Simulation summary

RPBE at r2SCAN's lattice run on 2H-aluminium nitride, N-N pair (N_i–N_i), charge -1, C1 symmetry, local vibrational mode: the 2nd highest of 3 found about its light atoms, mainly a stretch of N-N (remark: the defect has a further local mode, which wasn't calculated) finished: harmonic wavenumber = 1105 cm-1